Calculated properties

Compound; Symmetry; Case; Method; Remark; Result
AlWO4; Cmmm, no. 65; -; r²SCAN+U; -; "maximum magnetic moment on an individual atom 0.41 μ_B; magnetization 0.00 T; energy advantage of parallel spin alignment over the best alternative arrangement -90 meV per magnetic atom"
CuPd3O6; Cmmm, no. 65; -; Meep, on r²SCAN+U; -; "WGP extinction ratio at 248 nm 18.5 dB; wire-grid polarizer transmittance at 248 nm 43 %"
Ni4Pt; I4/m, no. 87; -; PBEsol; -; "lowest principal resistivity ρ_min at 300 K (phonon scattering only) 3.89 μΩ-cm; mean current spin polarization ⟨P⟩ (e-ph scattering only) 73 %; magnitude of the mean spin polarization P of the phonon-limited conductivity 73 %; largest phonon-limited transport spin polarisation along any direction 73 %"
ScTi2N3; P-3m1, no. 164; -; the RPA on formation and cohesion (on r²SCAN's orbitals); from hcp Ti; RPA formation energy -1.87 eV/atom
ScZr7N8; P-6m2, no. 187; -; r²SCAN+rVV10; -; net magnetic moment μ 0.00 μB/atom
AlGe3O8; Immm; -; r2SCAN; -; "mass density 5.54 g cm⁻³; energy relative to competing phases 80 meV/atom; atomization energy per atom 5.11 eV/atom; DOS at the Fermi level 0.32 per eV per atom"
Nb2C; P-3m1, no. 164; -; phonons alone in PBEsol, at 300 K; -; 300 K mean free path of conduction electrons 7.1 nm
InTe; P63/mmc, no. 194; temperature: 300; derived from AMSET without the carriers' screening of phonons (r²SCAN's bands fitted to HSE06's, with spin-orbit coupling), and from the phonons' Boltzmann equation (r²SCAN+rVV10); -; maximum p-type thermoelectric figure of merit at 600 K (κL scaled from 300 K) 0.19
CaLaH5; P4/mmm, no. 123; -; PBEsol; -; heat of formation -0.63 eV/atom
HfTiSn2O6; R3m, no. 160; gap: HSE06, wavelength: 589, thickness: 500; r²SCAN with independent particles and HSE06's gap, at 589 nm; -; "refractive index at 589 nm (for photon energies below the direct gap) 2.49; optical birefringence at λ = 589 nm (provided ħω is below the direct bandgap) 0.159"
ordered W0.5Mo0.5B2; R3m, no. 160; -; r2SCAN; -; "modulus of rigidity 240 GPa; elastic modulus 577 GPa"
Ba2PdF6; Cmce, no. 64; -; HSE06; -; calculated band gap 4.12 eV